Computed values

We ran r²SCAN+rVV10 on KTaSe2 (P6_3/mmc) (elements: metals) and found that its minimum anti-site pair energy is 7.67 eV. We ran r²SCAN on the LiMnSe2 (10-12) surface (P-3m1) and found that its work function Φ is 4.82 eV. When LuVO3 (Pnma) is calculated with HSE06, the computed bandgap energy is 2.44 eV. When ThB4O8 (C2/c) is calculated with HSE06, the net spin moment is 0.00 μ_B/atom.